Calculated properties

We ran r2SCAN+rVV10 on SrTiO3(001) (tetragonal, SrO-terminated), bare before adsorption of 7.4 HCl per nm² (lateral cell area of 1.21 nm²) (remark: a rebuilt layer, which a real surface needn't reach) and found that its mean QTAIM (Bader) atomic charge of added H bonded to 1 O is 0.59 e and its average H-O distance for added H with 1 bonded O neighbors is 0.971 Å.
We ran r2SCAN+rVV10 on initially bare Si(111), with adatoms and rest atoms (2×2), after adsorbing 3.9 Cl per nm² (1.53 nm² cell) and found that its mean QTAIM (Bader) atomic charge of added Cl bonded to 1 Si is -0.77 e and its average Cl-Si distance for added Cl with 1 bonded Si neighbors is 2.071 Å.
When O-covered Ag(100) at a coverage of 18.1 O atoms/nm², starting from the clean surface (lateral cell area of 1.33 nm²) is calculated with r2SCAN+rVV10 (remark: a rebuilt layer, which a real surface needn't reach; the slab may be too thin), the mean QTAIM charge of added oxygen bonded to 5 neighbouring Ag, with at least one such neighbour more than 0.6 Å above it is -1.00 e and the mean oxygen–silver bond length for added oxygen that is 5-fold coordinated by silver and sits over 0.6 Å below at least one of those atoms is 2.221 Å.
When H-covered cubic TaN(100) at a coverage of 1.3 H atoms/nm², starting from the clean surface (lateral cell area of 0.77 nm²) is calculated with r2SCAN+rVV10 (remark: the starting surface has a lower form), the mean QTAIM (Bader) atomic charge of added H bonded to 1 Ta is -0.49 e and the average H-Ta distance for added H with 1 bonded Ta neighbors is 1.795 Å.